DFT results

| crystal | symmetry | case | theory | substitution energy [eV] |
|---|---|---|---|---|
| YbAgBi | No. 186 | In replacing Bi, 1 in every 12 substituted | MACE-MPA-0 (machine-learned potential) | 0.9 |